AsLaP (space group P2_1/c) was studied in DFT (r2SCAN), where its CBM effective mass equals 0.44 m_0.
Within DFT (r2SCAN), K2LiPu3O12 (potassium lithium plutonium oxide) (space group R-3m) is found to have a CBM effective mass of 2.60 m_0.
V4O3F9 (space group P1) was studied in r2SCAN+U, where its CBM effective mass equals 5.50 m_0.
Within DFT (r2SCAN), GaSi3C3N (space group Pm) is found to have a CBM effective mass of 0.44 m_0.
Within DFT (r2SCAN), K4SnSb2F14 (space group P-1) is found to have a CBM effective mass of 1.70 m_0.
MgBe2Se3 (magnesium beryllium selenide) (space group Cc) was studied in DFT (r2SCAN), where its CBM effective mass equals 0.39 m_0.
Cl6GeRb2Zn (space group R-3) was studied in r2SCAN+rVV10, where its CBM effective mass equals 0.33 m_0.
Within DFT (r2SCAN), BiGaRh2S6 (space group P21/m) is found to have a CBM effective mass of 0.88 m_0.
C10H9FN2O4 (space group P-1) was studied in r2SCAN+rVV10, where its CBM effective mass equals 8.10 m_0.
Within DFT (r2SCAN), LiBa3SbO6 (space group R-3c) is found to have a CBM effective mass of 0.48 m_0.
ordered Cs0.5Li0.5HgCl3 (space group R-3) was studied in r2SCAN+rVV10, where its CBM effective mass equals 0.68 m_0.
Within DFT (r2SCAN), sulvanite-type copper tantalum sulfide is found to have a CBM effective mass of 1.30 m_0.
BrF2InPb (space group P2_1/m) was studied in r2SCAN+rVV10, where its CBM effective mass equals 0.95 m_0.
C14H12N2O5S (space group P2_1) was studied in r2SCAN+rVV10, where its CBM effective mass equals 4.80 m_0.
Within DFT (r2SCAN), BaSrPdF6 (barium strontium palladium fluoride) (space group Aea2) is found to have a CBM effective mass of 34.00 m_0.
Within r2SCAN+rVV10, C22H26N4O4 (space group P-1) is found to have a CBM effective mass of 9.30 m_0.
K2C4O2S2·2H2O (space group P2_1/c) was studied in r2SCAN+rVV10, where its CBM effective mass equals 0.66 m_0.
Within r2SCAN+rVV10, KCeHg2Br8 (potassium cerium mercury bromide) (space group P-1) is found to have a CBM effective mass of 0.65 m_0.
MgCdO2 (space group R3m) was studied in DFT (r2SCAN), where its CBM effective mass equals 0.26 m_0.
CsNaPdSb2 (space group Cmcm) was studied in r2SCAN+rVV10, where its CBM effective mass equals 0.74 m_0.
AgPdO(PO4) (space group P-1) was studied in DFT (r2SCAN), where its CBM effective mass equals 7.60 m_0.
Ca3SnI8 (calcium tin iodide) (space group R-3m) was studied in r2SCAN+rVV10, where its CBM effective mass equals 0.44 m_0.
C4H6S3 (space group P2_1/c) was studied in r2SCAN+rVV10, where its CBM effective mass equals 3.60 m_0.
Within r2SCAN+rVV10, Tl3ScPu2Se6 (space group C2/m) is found to have a CBM effective mass of 49.00 m_0.